Calculated properties

We ran r²SCAN on Ru1 Sc1 Zn1 Zr1 (F-43m) and found that its mean Bader effective charge QB of Sc is 1.52 e, its mean Bader effective charge QB of Zr is 1.40 e, its mean Bader effective charge QB of Ru is -2.06 e and its mean Bader effective charge QB of Zn is -0.86 e.
When K3 O3 S1 V1 (P21/m) is calculated with r²SCAN, the pressure coefficient of the band gap dE_g/dP is 25.3 meV/GPa, the calculated dE_g/d ln V is -0.56 eV, the calculated V(∂Eg^dir/∂V) is -0.69 eV and the bulk modulus (K) is 22.2 GPa.
When H3 O6 P2 Rb1 (P-1) is calculated with r²SCAN, the me* (14° from [1−11]) is 1.6 m_0, the electron m* at 23° relative to the a axis is 2.0 m_0 and the me* (16° from [1−1−1]) is 8.8 m_0.
When Cl6 K1 Na1 Np1 (P-31c) is calculated with r2SCAN+U, the absolute value of the spin moment μS at the Np site (SOC included) is 2.73 Bohr magnetons and the total spin moment (SOC included) is 2.87 μB per formula unit.